formula & system & functional & remark & result \\
\hline
CH4 adsorbed on Si-terminated PtSi(011) (axes b < a < c) precovered with 3.8 CH3 per nm² & 1.58 nm² cell & rev-vdW-DF2 & - & C–H bond distance in the adsorbate 1.10 Å \\
Al/Ru-terminated RuAl(110) with adsorbed CH$_2$C(N)NC & - & rev-vdW-DF2 & - & C–H bond distance in the adsorbate 1.09 Å \\
I-precovered (5.9 atoms/nm²), Si-terminated C54-TiSi$_2$(111) with adsorbed SiH$_3$CH$_3$ & supercell area of 1.36 nm² & rev-vdW-DF2 & the layer has a lower arrangement that the search missed & C–H bond distance in the adsorbate 1.10 Å; C–Si bond distance in the adsorbate 1.88 Å; longest silicon-hydrogen bond length in the adsorbate 1.50 Å \\
SiH$_3$CH$_3$/NiSi$_2$(111) (Si-terminated, Si precoverage 15.6 nm⁻²) & supercell area of 1.15 nm² & rev-vdW-DF2 & - & C–H bond distance in the adsorbate 1.10 Å; C–Si bond distance in the adsorbate 1.88 Å; longest silicon-hydrogen bond length in the adsorbate 1.50 Å \\